Simulation summary

formula & symmetry & experiment & functional & result \\
\hline
monoclinic ordered Mg$_{0.5}$Cd$_{0.5}$Te & Cm & - & DFT (r2SCAN) & density 4.715 g/cm^3; mean NN distance 2.807 Å; lattice parameter a 15.28 Å; lattice parameter b 4.612 Å; lattice parameter c 7.960 Å; cell angle beta (conventional cell) 100.1 deg \\
SrSnTe2 & Cm & - & hybrid DFT (HSE06) & density 5.315 g/cm^3; mean NN distance 3.062 Å; lattice parameter a 6.614 Å; lattice parameter b 6.545 Å; lattice parameter c 6.662 Å; cell angle beta (conventional cell) 90.74 deg \\
hexagonal P$_4$ReTaW$_2$ & P$\bar{6}$m2 & - & DFT (r2SCAN) & density 12.16 g/cm^3; mean NN distance 2.455 Å; lattice parameter a 3.260 Å; lattice parameter c 12.74 Å; Re-site bond length averaged over the 6 nearest neighbours 2.431 Å \\
trigonal F$_6$GeLiRb & P312 & - & DFT (r2SCAN) & density 3.341 g/cm^3; mean NN distance 1.940 Å; lattice parameter a 5.132 Å; lattice parameter c 6.080 Å; Rb-site bond length averaged over the 6 nearest neighbours 2.786 Å \\
monoclinic C$_3$Ti$_4$ & C2/m & - & DFT (r2SCAN) & density 4.681 g/cm^3; mean NN distance 2.099 Å; lattice parameter a 11.19 Å; lattice parameter b 3.093 Å; lattice parameter c 5.251 Å; cell angle beta (conventional cell) 117.3 deg \\
cubic H$_6$KLuRu & F$\bar{4}$3m & - & DFT (r2SCAN) & density 5.738 g/cm^3; mean NN distance 1.893 Å; lattice parameter a 7.191 Å; K-site bond length averaged over the 12 nearest neighbours 2.544 Å \\
rhombohedral F$_6$RhZn & R$\bar{3}$ & - & DFT (r2SCAN) & density 4.794 g/cm^3; mean NN distance 1.931 Å; lattice parameter a 4.979 Å; lattice parameter c 13.66 Å; Zn-site bond length averaged over the 6 nearest neighbours 2.015 Å \\
monoclinic ordered Mg$_{0.5}$Cd$_{0.5}$Ge$_2$ & P2/m & - & DFT (r2SCAN) & density 5.445 g/cm^3; mean NN distance 2.645 Å; mean bond length at the Mg site for 8-fold coordination 2.932 Å; mean bond length at the Cd site for 8-fold coordination 2.980 Å \\
tetragonal CuNb$_2$Zr$_2$ & I4/mmm & - & DFT (r2SCAN) & density 7.677 g/cm^3; mean NN distance 2.838 Å; lattice parameter a 3.343 Å; lattice parameter c 16.71 Å; Cu-site bond length averaged over the 8 nearest neighbours 2.865 Å \\
hexagonal AsBeNa & P6$_3$/mmc & density 3.16 g/cm³ (Ni2In type, directly measured density), a = 3.82, c = 8.948 Å (Ni2In type, X-ray diffraction) & DFT (r2SCAN) & density 3.171 g/cm^3; mean NN distance 2.511 Å; lattice parameter a 3.814 Å; lattice parameter c 8.888 Å; Na-site bond length averaged over the 14 nearest neighbours 3.226 Å \\
tetragonal Al$_6$As$_2$P$_3$Sb & P$\bar{4}$m2 & - & DFT (r2SCAN) & density 3.217 g/cm^3; mean NN distance 2.427 Å; lattice parameter a 4.001 Å; lattice parameter c 16.97 Å; Al-site bond length averaged over the 4 nearest neighbours 2.452 Å \\
orthorhombic Pb$_2$Se$_3$Sn & Pmmn & - & DFT (PBEsol) & density 7.728 g/cm^3; mean NN distance 2.993 Å; lattice parameter a 4.263 Å; lattice parameter b 12.81 Å; lattice parameter c 6.059 Å; Se-site bond length averaged over the 6 nearest neighbours 3.022 Å \\